DFT results

Within transition-state theory on rev-vdW-DF2//r²SCAN+rVV10, the reaction [C4H11N]* + HfCl4 → [C4H11N]·HfCl4 at a full inhibitor layer of butylamine (bound by BuNH2 → C4H11N*; 1.7 per nm²), less one molecule per cell, on amorphous Si<sub>3</sub>N<sub>4</sub> with 4.3×10¹⁴ cm⁻² NH<sub>2</sub> and 4.3×10¹⁴ cm⁻² NH (at a gas pressure of 10 Pa, in a 1.16 nm² simulation cell) (remark: not checked against measurements; its edge-sharing tetrahedra may be unusually reactive; one patch of a glass that a learned potential made; the reference layer relaxed to a lower form; the slab has a lower form; with estimated vibrations) is found to have a log10(r<sub>net</sub> / s⁻¹) per site at 150 °C, competing reactions neglected of -15.8, a log10(r<sub>net</sub> / s⁻¹) per site at 250 °C, competing reactions neglected of -9.0 and a log10(r<sub>net</sub> / s⁻¹) per site at 350 °C, competing reactions neglected of -5.1.